Within HISS+SOC, MgCd2Zn2S5 (Cm) is found to have a theoretical band gap of 3.3 eV.